{"formula": "As dangling bond backed by one each of As, Ga and In, with an O atom added, near the interface of Al₂O₃ on As-terminated In₀.₅Ga₀.₅As(001)", "case": "depth 0.9 Å in the In₀.₅Ga₀.₅As, upper As-terminated (001) face against Al₂O₃, interface 1", "xc": "HSE06 hybrid DFT", "remark": "one site in one model; a metastable level; a lower structure may be missing; the passivant doesn't stay bonded at the defect; the defect moves or rebonds away from this site; this method missed its lab check", "energy of the -2/-3 transition level relative to the valence-band edge of In₀.₅Ga₀.₅As [eV]": 0.37}
{"formula": "tetragonal (P42/nmc) HfO2 with Ho on 6.25% of the cation sites and compensating vacancies on 1.56% of the O sites", "case": "stress-free, one quasi-random Hf30Ho2O63 cell", "xc": "r2SCAN+rVV10", "remark": "not checked against measurements", "Hill-averaged bulk modulus [GPa]": 204, "polycrystalline shear modulus in the Hill approximation [GPa]": 64}
{"formula": "4H-CSi", "case": "nearest-neighbor P_Si–P_C pair, 4H, q = 0, Cs symmetry", "xc": "r2SCAN meta-GGA", "average distance between the defect P atom and 3 neighboring C atoms [angstrom]": 1.816, "total spin magnetic moment [μ_B]": 0}
{"formula": "MnCl₂(101̄4)", "case": "reaction Mn* + 2 Cl* + en(g) → Mn vacancy + MnCl2(en)(g) (en = ethylenediamine) at a top Mn atom (originally bonded to 5 Cl), A = 1.58 nm² per surface cell", "xc": "HSE06-D3(BJ)//r2SCAN+rVV10", "remark": "not checked against measurements", "overall reaction energy per removed atom [eV]": 1.12}
{"formula": "N₃Ta₄", "sg": "No. 139", "case": "Hᵢ defect, lowest-energy site, H coordinated by 6 Ta, relative to gas-phase H₂", "xc": "PBEsol on rescaled r2SCAN geometries", "remark": "not checked against measurements", "energy of solution ΔE_sol (ZPE not included) [eV]": -0.44, "solution energy including r2SCAN zero-point energy [eV]": -0.44}
{"formula": "layered hexagonal AlN, held flat, with Hf substituted on 6.25% of cation sites and 2.08% of cation sites left vacant for charge compensation", "case": "+2% biaxial strain relative to the wurtzite phase's (0001) plane, one Al₄₄Hf₃N₄₈ SQS cell", "xc": "r2SCAN meta-GGA", "remark": "not checked against measurements", "energy relative to the wz film [meV per formula unit]": 230.7}
{"formula": "Al₂SSe₂ quintuple layer of α-In₂Se₃ type (Se-Al-Se-Al-S from the top)", "case": "fixed-lattice homogeneous reversal starting from fourfold metal below and sixfold above, s the path length over all atoms, polar form whose fourfold metal lies below", "xc": "r2SCAN+rVV10", "remark": "not checked against measurements", "E(s) − E(0) at s = 0.35 Å [meV per 5-atom cell]": 12.4, "E(s) − E(0) at s = 0.69 Å [meV per 5-atom cell]": 41.4, "E(s) − E(0) at s = 1.05 Å [meV per 5-atom cell]": 75.4, "E(s) − E(0) at s = 1.4 Å [meV per 5-atom cell]": 101.9, "E(s) − E(0) at s = 1.75 Å [meV per 5-atom cell]": 113.1, "E(s) − E(0) at s = 2.12 Å [meV per 5-atom cell]": 113.8}
{"formula": "beta-Ga2O3", "sg": "C2/m", "case": "C on O's site next to Cl on O's site, charge 0, spin 1/2, on the O site with 3 Ga at a mean 1.91 Å and the O site with 4 Ga at a mean 2.01 Å, about Cs symmetry, nucleus: O with 3 Ga at 1.83 to 1.96 Å, 2.85 Å from the atom with the most spin, mean of 2 alike", "xc": "r2SCAN on HSE06 geometries", "remark": "this charge is never the stable one", "¹⁷O quadrupole coupling constant [MHz]": 6.36, "integrated spin magnetization in the atom's Voronoi volume [electrons]": 0.028}
{"formula": "AbBcA BaCcB configuration of double-layer Al₂Te₃ (α-In₂Se₃ structure type, outer cations tetrahedral, inner cations octahedral)", "case": "stacking notation starts at the bottom, capitals mark anions", "xc": "DFT-LDA", "remark": "not checked against measurements", "computed energy gap [eV]": 0.64}
{"formula": "reaction ZrCl₄* + AlI₃* → AlClI₃* + ZrCl₃* on D0₂₃-structured ZrAl₃(110) with Al termination", "xc": "r2SCAN+rVV10//rev-vdW-DF2", "remark": "this method puts whole depositions too far uphill", "ΔE of reaction with adsorbates at infinite separation [eV]": 1.65}
{"formula": "MgSe₂Zn", "sg": "No. 115", "case": "As_Zn defect, ordered structure, atoms exchanged with the bulk elements", "xc": "rev-vdW-DF2 with HSE06 band edges", "remark": "not checked against measurements", "defect formation energy at mid-gap [eV]": 2.35, "thermodynamically stable charge state at E_F = E_VBM + E_g/2 [e]": 1}
{"formula": "a-ZrO₂/a-SiO₂ stack", "case": "interstitial H (charge +1; 2.0 Å into the amorphous SiO2 from the interface; nearest its centre are H at 0.0 Å, O at 1.0 Å and Si at 2.3 Å) in a stack", "xc": "PBEsol on HSE06 geometries", "remark": "atoms' shifts narrowly missed their lab check; one small model of the interface", "initial-state O 1s binding-energy shift caused by the defect (one atom 3.3 Å from the defect's centre, the 4th highest in value of 4 sorts there) [eV]": 0.22, "defect-induced O 1s core-level binding energy shift (initial-state approximation, single atom at 3.3 Å from the defect centre, 3rd highest in value of 4 groups there) [eV]": 0.29, "defect-induced O 1s BE shift without final-state effects (one atom 3.3 Å from the defect center, 2nd highest signed value of the 4 site types there) [eV]": 0.46, "change in O 1s binding energy on introducing the defect (initial-state model, single-atom value, highest among 4 kinds of site 3.3 Å from the defect centre) [eV]": 0.55, "defect-induced Si 2p core-level binding-energy shift without final-state effects, for an individual atom 3.4 Å from the defect centre [eV]": 0.31, "defect-induced O 1s core-level binding-energy shift without final-state effects, for an individual atom 3.4 Å from the defect centre [eV]": 0.35}
{"formula": "m-HfO₂", "case": "nearest-neighbor N_O–N_O pair, at O sites with 3 Hf neighbors (average 2.08 Å) and 3 Hf neighbors (average 2.08 Å), spin moment 1 μB in the +3 charge state and 2 μB in the +2 charge state, with the +3 charge state in a metastable structure", "xc": "DD-r2SCAN", "remark": "it has rearranged away from the named sites; the spin is unsure; such values missed their lab check", "structural relaxation energy of the q = +3 state from the atomic positions of the q = +2 state [eV]": 1.37, "Huang–Rhys factor in charge state +3, starting from the geometry of charge state +2": 34, "effective harmonic phonon energy of the q = +3 potential energy curve in the +3/+2 configuration coordinate diagram [meV]": 35, "structural relaxation energy of the q = +2 state from the atomic positions of the q = +3 state [eV]": 1.43, "Huang–Rhys factor in charge state +2, starting from the geometry of charge state +3": 36, "effective harmonic phonon energy of the q = +2 potential energy curve in the +3/+2 configuration coordinate diagram [meV]": 36}
{"formula": "a-InGaZnO (In:Ga:Zn = 2:2:1)", "case": "O atom (of a hydroxyl; neighbours Zn at 2.09 Å (which has 4 O), In at 2.16 Å (6 O), Zn at 2.18 Å (6 O); H at 0.977 Å; 0.98 Å from the defect) at interstitial H (charge +1; as a hydroxyl; nearest metals Zn at 2.4 Å, Zn at 2.6 Å, In at 2.7 Å, In at 2.7 Å and In at 2.8 Å), broadened by 1 eV, energy scale aligned to the experimental peak of ZnO", "xc": "r2SCAN with half a core hole", "remark": "such values missed their lab check; a learned potential made the glass", "onset energy of the oxygen K-edge NEXAFS spectrum at the 0.25 Mb level [eV]": 533.43, "O K-edge absorption centroid position in the 528–548 eV window [eV]": 540.06, "position of the 1st of 4 absorption peaks at the O K edge [eV]": 537.0, "E_peak (O K-edge XAS, 2nd of 4 peaks) [eV]": 539.6, "photon energy at the 3rd of 4 O K-edge absorption maxima [eV]": 541.6, "O K-edge XANES peak energy (peak 4 of 4) [eV]": 545.0}
{"formula": "InP", "case": "Nb_In defect, most stable configuration of each charge state", "xc": "HSE06 hybrid DFT", "relaxation volume ΔV_rel of the +2 charge state, Fermi energy at the valence band edge [Å^3]": 0.6, "relaxation volume ΔV_rel of the +2 charge state, Fermi energy at the conduction band edge [Å^3]": 28.9, "gradient of formation energy against tensile biaxial strain, (001) plane, charge +2, p-type limit (E_F at VBM) [meV/%]": -2, "dE^f/dε under [110] uniaxial tension, charge state +2, E_F = E_V [meV/%]": -1}
{"formula": "SiHI2 adsorbed on Si-terminated TaSi2(10-12) precovered with 7.9 CH3O per nm²", "case": "1.53 nm² cell", "xc": "optB88-vdW//rev-vdW-DF2", "remark": "the same calculation in rev-vdW-DF2 missed its lab check on clean surfaces; the surface itself rearranges; the layer rearranges into a lower form than its reference; an adsorbed state may be short-lived; the search may have missed a lower arrangement of the layer; may include a further rebuilding of the surface", "change in adsorption energy relative to the clean surface (positive = weaker binding) [eV]": 1.02}
{"formula": "Ir(111) with one fcc-bound O atom per four top-layer Ir atoms (2×2 periodicity)", "case": "Ga atom (bonded to 3 Cl, and to O of the surface) of intact adsorbed GaCl3, surface coverage 0.98 nm⁻²", "xc": "r2SCAN ΔSCF on r2SCAN+rVV10 geometries", "remark": "its lab check passed, but had no case like this; its calibration, in a metal, may not carry over; at best metastable, as a reacted form is lower", "Ga 2p3/2 core-level binding energy relative to E_F (calibrated against one experimental peak) [eV]": 1117.65}
{"formula": "W(100) with F at the transition state for inward diffusion", "case": "F areal density 1.2 nm⁻², path endpoints: lowest-energy subsurface sites ≤ 2.15 Å and 2.15–4.3 Å deep", "xc": "rev-vdW-DF2", "height h of F above the top atoms of the bare surface [angstrom]": -3.30, "distance between F and the closest W atom [angstrom]": 1.99, "q_Bader(F) [e]": -0.84}
{"formula": "amorphous In-Ga-Zn oxide (In:Ga:Zn = 1:1:4)", "case": "O atom (neighbours Zn at 1.96 Å (which has 4 O), In at 2.09 Å (4 O), In at 2.12 Å (4 O), Zn at 2.45 Å (4 O); 2.56 Å from the defect) at an O vacancy holding one H (charge +1; as H on metal; the missing O was bonded to 1 In, 1 Ga and 2 Zn; nearest metals Ga at 1.8 Å, Zn at 2.0 Å, In at 2.5 Å, Zn at 2.6 Å and Ga at 3.2 Å)", "xc": "r2SCAN meta-GGA", "remark": "such values missed their lab check; a learned potential made the glass", "C_Q(¹⁷O) [MHz]": -3.48, "EFG asymmetry parameter η": 0.66}
{"formula": "extra Co atom in borophosphosilicate glass with 3 B and 2 P per 14 Si", "case": "defect charge +2, energetically preferred site of each cell, arithmetic mean over cells", "xc": "r2SCAN meta-GGA", "remark": "this method missed its lab check; the glass is a bond-switching model", "shortest Co–X distance (X = any atom) [angstrom]": 1.89}
{"formula": "V_Si near the SiO₂/Si(111) interface", "case": "1.5 Å on the Si side of interface 2, site bonded to 4 Si atoms", "xc": "TASK", "remark": "one site in one model; the defect moves or rebonds away from this site; includes a wider rearrangement of the stack; the same calculation in HSE06 missed its lab check", "U_eff (q = +1) [eV]": -0.03}
{"formula": "a-InZnO (In:Zn = 2:1)", "case": "Zn atom (with a share of the trapped electrons; neighbours O at 1.94, 2.05 and 2.08 Å; nearest metal Zn at 2.41 Å; 1.74 Å from the defect) at an O vacancy with one H 3.7 Å away (charge -1; as H on metal; the missing O was bonded to 1 In and 2 Zn; the metals nearest to the vacant site are Zn at 1.7 Å, In at 1.8 Å, Zn at 1.8 Å, Zn at 3.0 Å and In at 3.4 Å)", "xc": "r2SCAN ΔSCF", "remark": "not checked against measurements; a learned potential made the glass; it may ionize in a larger cell; metals trap two of the electrons, and in HSE06 such forms are almost never as stable as charge +1; without the cell's charged background, about 0.2 eV higher per unit of positive charge", "Zn 2p core-level shift (CLS) from the mean Zn binding energy in the pristine film [eV]": -0.16}
{"formula": "uncovered (110) face of niobium", "case": "surface Nb atom (bonded to 10 Nb, and to Cl of the adsorbate; level with the adsorbate-free surface's top heavy atom; one of 7 alike) beside the adsorbed product of the step MoCl5 → MoCl4* + Cl*, surface coverage 0.81 nm⁻²", "xc": "r2SCAN ΔSCF on r2SCAN+rVV10 geometries", "remark": "its lab check passed, but had no case like this; the product may have lower forms", "Nb 3d5/2 core-level binding energy relative to E_F (calibrated against one experimental peak) [eV]": 202.67, "Nb 3d5/2 BE shift from the substrate signal [eV]": 0.40, "initial-state term of ΔE_B(Nb 3d5/2) relative to the substrate line [eV]": 0.51, "relaxation contribution to the Nb 3d5/2 chemical shift with respect to the substrate peak [eV]": -0.11}
{"formula": "(101) surface of α-cristobalite SiO₂ with 4.9 Q³ silanols per nm²", "case": "reaction O-H* + SiMe3(NHSiMe3) + H2O → O-SiMe3* + SiMe3(NH2) + H2O (first ligand exchange), lateral cell size 1.63 nm²", "xc": "HSE06-D3(BJ)//r2SCAN+rVV10 with a ωB97M-V cluster correction", "remark": "r2SCAN+rVV10 missed its lab check on barriers; a lower path may exist", "ΔE‡ relative to the adsorbed reactants [eV]": 0.94, "TS energy relative to isolated reactants [eV]": -0.66, "reverse activation barrier E_a,r with respect to the adsorbed products [eV]": 1.75, "overall E_a (max. rise from any state to a later state, incl. desorption) [eV]": 1.58}